Calculated properties

rhombohedral Sc3IrO6 (R-3), iridium interstitial (Ir_i) by r2SCAN, against HSE06's band edges -> donor ionization energy ΔE_D from the conduction band edge 3.01 eV, defect acceptor level above the valence band edge 1.46 eV, energy separation between the deepest defect level and the nearest band edge 1.46 eV
triclinic In4Sn3O12 (P-1), arsenic interstitial (As_i) by a hydrogen-like model (on r2SCAN's band mass) (remark: a hydrogen-like estimate) -> donor ionization energy ΔE_D from the conduction band edge 0.01 eV
orthorhombic ordered W0.5Mo0.5O3 (Amm2), bismuth-for-molybdenum substitution (Bi_Mo) by r2SCAN, against HSE06's band edges -> donor ionization energy ΔE_D from the conduction band edge 1.20 eV, defect acceptor level above the valence band edge 1.79 eV, energy separation between the deepest defect level and the nearest band edge 1.20 eV
delta′-SrSiO3 (P21/c), interstitial P by r2SCAN, against HSE06's band edges -> donor ionization energy ΔE_D from the conduction band edge 3.06 eV, defect acceptor level above the valence band edge 4.25 eV, energy separation between the deepest defect level and the nearest band edge 3.21 eV
orthorhombic PbS (Cmcm), sodium interstitial (Na_i) by a hydrogen-like model (on r2SCAN+rVV10's band mass) (remark: a hydrogen-like estimate) -> donor ionization energy ΔE_D from the conduction band edge 0.00 eV, energy separation between the deepest defect level and the nearest band edge 0.00 eV
orthorhombic SiSe2, chlorine-for-selenium substitution (Cl_Se) by r2SCAN+rVV10, against HSE06's band edges -> donor ionization energy ΔE_D from the conduction band edge 1.26 eV, defect acceptor level above the valence band edge 1.96 eV, energy separation between the deepest defect level and the nearest band edge 1.26 eV
Tm2S3 (P21/m), P on S's site by r2SCAN, against HSE06's band edges (remark: 4f levels left out) -> donor ionization energy ΔE_D from the conduction band edge 0.88 eV, energy separation between the deepest defect level and the nearest band edge 0.88 eV
Sc3Ga5O12 (Ia-3d), interstitial Li by r2SCAN, against HSE06's band edges -> donor ionization energy ΔE_D from the conduction band edge 0.70 eV, energy separation between the deepest defect level and the nearest band edge 0.70 eV
monoclinic MgZn2Te3 (Cc), chlorine interstitial (Cl_i) by r2SCAN+rVV10, against HSE06's band edges -> donor ionization energy ΔE_D from the conduction band edge 1.88 eV, defect acceptor level above the valence band edge 0.71 eV, energy separation between the deepest defect level and the nearest band edge 0.71 eV
post-perovskite MgGeO3 (Cmcm), interstitial Zn by r2SCAN, against HSE06's band edges -> donor ionization energy ΔE_D from the conduction band edge 1.17 eV, energy separation between the deepest defect level and the nearest band edge 1.19 eV
monoclinic Cs2SiS3 (C2/m), sodium interstitial (Na_i) by r2SCAN, against HSE06's band edges -> donor ionization energy ΔE_D from the conduction band edge 1.24 eV, energy separation between the deepest defect level and the nearest band edge 1.24 eV
tetragonal ordered Cd0.5Zn0.5SiP2 (I-4), cobalt interstitial (Co_i) by r2SCAN, against HSE06's band edges -> donor ionization energy ΔE_D from the conduction band edge 1.14 eV, defect acceptor level above the valence band edge 1.70 eV, energy separation between the deepest defect level and the nearest band edge 0.99 eV